intermetallic Sr2CoPd3Al4 (space group P-4m2) | LDA | total magnetic moment per atom 0.00 Bohr magnetons per atom
Sr3TiFe2O9 (strontium titanium iron oxide) (space group P4/mmm) | TASK | total magnetic moment per atom 0.53 Bohr magnetons per atom
RuI3 (space group P-31m) | r²SCAN+rVV10 | total magnetic moment per atom 0.25 Bohr magnetons per atom
CsMnCl3 (space group Pm-3m), +3% biaxial strain in the (001) plane | LDA | total magnetic moment per atom 0.00 Bohr magnetons per atom
intermetallic MoPtCo6 (space group P4/mmm) | PBEsol+SOC | total magnetic moment per atom 0.75 Bohr magnetons per atom
intermetallic Rh3NiGa2 (space group P-3m1), -3% [1-100] uniaxial strain, lateral dimensions fixed | BEEF-vdW | total magnetic moment per atom 0.22 Bohr magnetons per atom
MgPt2Ni (space group P4/mmm), spins alternating (100) planes | r2SCAN | total magnetic moment per atom 0.00 Bohr magnetons per atom
TlFeCl6 (thallium iron chloride) (space group R-3), parallel magnetic moments | BLYP | total magnetic moment per atom 0.62 Bohr magnetons per atom
Ba3Tb2O5Cl2 (space group I4/mmm), +2.4% biaxial strain in (110), no Poisson relaxation | PBEsol | total magnetic moment per atom 1.00 Bohr magnetons per atom
Mn3Se4 (manganese selenide) (space group Fd-3m) | r2SCAN (remark: not the ground state) | total magnetic moment per atom 1.86 Bohr magnetons per atom
intermetallic CoPtAg2Al4 (space group P4mm) | HSE06 | total magnetic moment per atom 0.13 Bohr magnetons per atom
TiAg (space group Pm-3m) | HSE06 | total magnetic moment per atom 0.64 Bohr magnetons per atom
intermetallic UAu2 (space group Cmmm), +3% biaxial strain in (001), no Poisson relaxation | LDA | total magnetic moment per atom 0.00 Bohr magnetons per atom
intermetallic Hf2FeIr3 (space group Cmmm), -0.75% uniaxial strain parallel to [001] | HSE06 | total magnetic moment per atom 0.52 Bohr magnetons per atom
V3Se4Te2 (space group P3m1) | rev-vdW-DF2 | total magnetic moment per atom 0.29 Bohr magnetons per atom
MnZrO3 (space group R3c), +1.5% biaxial strain in the (0001) plane | PBEsol | total magnetic moment per atom 0.00 Bohr magnetons per atom
BaLuCuFeO5 (space group P4mm) | LDA (remark: not the ground state) | total magnetic moment per atom 0.44 Bohr magnetons per atom
NpI3, sheet | PBEsol+SOC | total magnetic moment per atom 0.92 Bohr magnetons per atom
Os2Co3Ge (osmium cobalt germanide) (space group P-3m1) | BEEF-vdW | total magnetic moment per atom 0.41 Bohr magnetons per atom
Co2B (cobalt boride) (space group I4/mcm), at a pressure of 5 GPa | r2SCAN | total magnetic moment per atom 0.88 Bohr magnetons per atom [expt.: Co2B (Al2Cu type, I4/mcm) at ambient pressure: saturation moment per atom 0.507 μB (bulk magnetic measurements)]
intermetallic Co3Pt4Cu (space group P4/mmm) | LDA+SOC | total magnetic moment per atom 0.82 Bohr magnetons per atom
intermetallic Fe3Ni (space group P4/mmm) | r2SCAN | total magnetic moment per atom 2.31 Bohr magnetons per atom
Ti2Fe2RhPtAl2 (space group P-4m2) | v2-sregTM (remark: doubtful) | total magnetic moment per atom 0.12 Bohr magnetons per atom
Sr2LaRuO6 (strontium lanthanum ruthenium oxide) (space group P-1) | r2SCAN | total magnetic moment per atom 0.30 Bohr magnetons per atom